First-principles data

HSE06 gives the (001) La2GaN3 surface (space group C2/c, No. 15) (11.9 Å thick layer) a surface energy σ of 1.31 J m-2.
GGA-PBEsol predicts that the (010) surface of Ba2ZnAsSb (space group P21/m) (11.5 Å film) has a surface energy σ of 0.66 J m-2.
PET-OMat-S (machine-learned potential) predicts that the (0001) Ag7Cu2 surface (space group R-3, No. 148) (13.6 Å thick layer) has a surface energy σ of 0.71 J m-2.
GGA-PBEsol predicts that the (11-20) RuCo2Ni surface (space group R3m, No. 160) (6.3 Å thick layer) has a surface energy σ of 2.76 J m-2.
HSE06 predicts that the (100) Cd4MnS4Se surface (space group I-4, No. 82) (18.3 Å thick layer) has a surface energy σ of 0.75 J m-2.
r2SCAN+SOC predicts that the (010) MoNiSi surface (space group Pnma, No. 62) (9.0 Å thick layer) has a surface energy σ of 2.79 J m-2.
r2SCAN+SOC predicts that the (010) Cu2CdGeS3Te surface (space group Cm, No. 8) (7.9 Å thick layer) (remark: doubtful: it includes the strain energy of another functional's geometry) has a surface energy σ of 0.46 J m-2.
r²SCAN gives the (110) VPdAu surface (space group I4mm, No. 107) (9.7 Å thick layer) a surface energy σ of 1.73 J m-2.